Calculated properties

We ran rev-vdW-DF2 on InGa3Se4 (Cm, No. 8) ((100) biaxial strain, ε = -0.8%) and found that its directionally averaged hole effective mass (harmonic mean) is 0.179 m_0, its strain energy per atom is 1.115 meV per atom and its mean in-plane normal stress in the tension-positive convention is -0.778 GPa.